Computed values

We ran r2SCAN on C substituting for O, with extra H, close to the interface of amorphous Al2O3 with bixbyite-type In2O3(001) (0.4 Å into the a-Al2O3 from interface 1) (remark: one site in one model; a metastable level in HSE06; the same calculation in HSE06 missed its lab check) and found that its charge-transition level (+1/0) above the valence band edge of bixbyite In2O3 is 1.22 eV and its charge-transition level (0/-1) above the valence band edge of bixbyite In2O3 is 1.60 eV.